amorphous indium-hafnium-zinc oxide with a cation ratio of In:Hf:Zn = 3:1:2 | r2SCAN meta-GGA (remark: a learned potential made the glass; not checked against measurements) | mean O coordination number: 3.74
amorphous indium-tin-zinc oxide with a cation ratio of In:Sn:Zn = 3:1:2 | r2SCAN meta-GGA (remark: a learned potential made the glass; not checked against measurements) | mean O coordination number: 3.69
amorphous indium-gallium-zinc oxide with a cation ratio of In:Ga:Zn = 1:1:2 | r2SCAN meta-GGA (remark: a learned potential made the glass) | mean O coordination number: 3.57
amorphous indium-gallium-zinc oxide with a cation ratio of In:Ga:Zn = 2:2:1 | r2SCAN meta-GGA (remark: a learned potential made the glass) | mean O coordination number: 3.41